DFT results

WC run on Ga5P4As (I-4m2) finished: hole effective mass (harmonic mean over directions) = 0.180 mₑ
LDA run on KLaSn2O6 (potassium lanthanum tin oxide) (P4/mmm) (remark: doubtful) finished: hole effective mass (harmonic mean over directions) = 1.880 mₑ
r2SCAN run on Ga4HfGeSi2O14 (Cm) (remark: doubtful) finished: hole effective mass (harmonic mean over directions) = 1.995 mₑ
PBE run on SbNbO4 (Cmmm) (remark: doubtful: the gap is so narrow that the bands may be inverted) finished: hole effective mass (harmonic mean over directions) = 0.758 mₑ
r2SCAN+rVV10 run on In2O3 (P3121), +0.5% biaxial strain in the (11-20) plane (remark: doubtful) finished: hole effective mass (harmonic mean over directions) = 1.991 mₑ
PBEsol run on AlIn2GaO6 (aluminum indium gallium oxide) (R3) finished: hole effective mass (harmonic mean over directions) = 1.654 mₑ
rev-vdW-DF2 run on SnGeO2 (P4/nmm), +1.6% biaxial strain in (001), no Poisson relaxation (remark: doubtful) finished: hole effective mass (harmonic mean over directions) = 0.946 mₑ
GFN1-xTB (tight binding) run on SnSi4C5 (I-4m2), +1.5% biaxial strain in (100), no Poisson relaxation finished: hole effective mass (harmonic mean over directions) = 0.797 mₑ, strain energy = 7.623 meV/atom, mean biaxial stress (tension positive) = 6.791 GPa
optB88-vdW run on SnGeSSe (Pmc21), +1% biaxial strain in the (001) plane finished: hole effective mass (harmonic mean over directions) = 0.429 mₑ, strain energy = 1.164 meV/atom, mean biaxial stress (tension positive) = 0.693 GPa
LDA run on Li8GeO6 (P63cm), [1-100] axis strained uniaxially by +1.5% finished: hole effective mass (harmonic mean over directions) = 2.192 mₑ, strain energy = 0.804 meV/atom, longitudinal stress in uniaxial tension (+) or compression (−) = 1.960 GPa
PBEsol run on NaLaSn2O6 (sodium lanthanum tin oxide) (P4/mmm) (remark: doubtful) finished: hole effective mass (harmonic mean over directions) = 1.971 mₑ
r2SCAN+rVV10 run on Al3N2P (Amm2) (remark: doubtful) finished: hole effective mass (harmonic mean over directions) = 0.483 mₑ